Calculated properties

binary-encounter-Bethe (BEB) theory on G0W0 levels//ωB97X-D3(BJ) predicts that gaseous P(CF3)2 (name: bis(trifluoromethyl)phosphorus) (remark: not checked against measurements) has an electron energy at the peak of the ionisation cross section of 108 eV.
binary-encounter-Bethe (BEB) theory on G0W0 levels//ωB97X-D3(BJ) gives gaseous LiH (name: lithium hydride) (remark: not checked against measurements) an electron energy at the peak of the ionisation cross section of 36 eV.
binary-encounter-Bethe (BEB) theory on G0W0 levels//ωB97X-D3(BJ) predicts that gaseous Bi(OMe)3 (name: trimethoxobismuth) (remark: not checked against measurements) has an electron energy at the peak of the ionisation cross section of 78 eV.
binary-encounter-Bethe (BEB) theory on G0W0 levels//ωB97X-D3(BJ) predicts that gaseous SiMe3Et (name: ethyltrimethylsilane) (remark: not checked against measurements) has an electron energy at the peak of the ionisation cross section of 69 eV.
binary-encounter-Bethe (BEB) theory on G0W0 levels//ωB97X-D3(BJ) predicts that gaseous MgCp(tBu) (name: (tert-butyl)(cyclopentadienyl)magnesium) (remark: not checked against measurements) has an electron energy at the peak of the ionisation cross section of 68 eV.
binary-encounter-Bethe (BEB) theory on G0W0 levels//ωB97X-D3(BJ) gives gaseous AlMe3(NH3) (name: amminetrimethylaluminium) (remark: not checked against measurements) an electron energy at the peak of the ionisation cross section of 67 eV.